Computed values

MGGAC gives GeSi6C7 [I-4m2] (remark: doubtful) an electron effective mass m* of 0.30 m0.
HSE06+BSE gives the scandium tantalum niobium oxide Sc2TaNbO8 [P-1] an Eb^exc of the direct-exciton ground state of 0.462 eV and a 589 nm refractive index with excitonic contributions included of 2.317.